Computed values

formula & space group & case & theory & calculated band gap [eV] & measured \\
\hline
In3Al2N3P2 & R3m & on the lattice of Ga3Al2N3P2 & TASK & 0.00 & - \\
hexagonal AlAu2 & P-62m & - & rev-vdW-DF2 & 0.00 & AlAu2 (phase not stated): band gap = 0 eV (metallic, no gap) \\